{"formula": "CdSnZn2Te4", "sg": "I-4", "xc": "LDA", "remark": "doubtful: it includes the strain energy of another functional's geometry", "E_form [eV atom⁻¹]": -0.19}
{"formula": "Ba1 Cl1 N1 Sr1", "sg": "R3m, #160", "xc": "PET-MAD-S 1.6 (machine-learned potential)", "E_form [eV atom⁻¹]": -1.67}
{"formula": "Ta3In", "sg": "Cmmm", "xc": "HSE06", "remark": "doubtful: it includes the strain energy of another functional's geometry", "E_form [eV atom⁻¹]": 0.03}
{"formula": "Ca2VO4", "sg": "Fd-3m", "xc": "r2SCAN+D3(BJ)-ATM", "E_form [eV atom⁻¹]": -2.96}
{"formula": "GaAg3", "sg": "P-6m2", "xc": "PBEsol", "E_form [eV atom⁻¹]": -0.04}
{"formula": "NaO2Cl", "sg": "Cmcm", "xc": "PBEsol", "E_form [eV atom⁻¹]": -0.68, "observed": "NaO2Cl (C2/c): formation enthalpy -307 kJ/mol (298.15 K)"}
{"formula": "Pt1 S1 Se3 Te2 Zr2", "sg": "Cm, #8", "xc": "r2SCAN", "remark": "doubtful: it includes the strain energy of another functional's geometry", "E_form [eV atom⁻¹]": -1.01}
{"formula": "B2 La1 P1 Rh2", "sg": "I4/mmm, #139", "xc": "HSE06", "E_form [eV atom⁻¹]": -0.79}
{"formula": "As1 Ga1 S1 Zn1", "sg": "R3m, #160", "xc": "r2SCAN", "E_form [eV atom⁻¹]": -0.69}
{"formula": "Pb3 Ru5", "sg": "Cmmm, #65", "xc": "PET-OMat-S (machine-learned potential)", "E_form [eV atom⁻¹]": 0.62}
{"formula": "Bi1 Na1 O6 Sc2", "sg": "R3, #146", "xc": "r2SCAN", "E_form [eV atom⁻¹]": -2.52}
{"formula": "V5MoSi2", "sg": "P-4m2", "xc": "PBEsol", "E_form [eV atom⁻¹]": -0.53}
{"formula": "FeB2", "sg": "Pmmn", "xc": "HSE06", "E_form [eV atom⁻¹]": 0.16}
{"formula": "NaLiBe2As2", "sg": "P-3m1", "xc": "PBEsol", "E_form [eV atom⁻¹]": -0.41}
{"formula": "C3 N1 Nb4", "sg": "Fmm2, #42", "xc": "HSE06", "E_form [eV atom⁻¹]": -0.50}
{"formula": "thiogallate-type CdAl2Se4", "xc": "vdW-DF3-opt2", "E_form [eV atom⁻¹]": -0.81}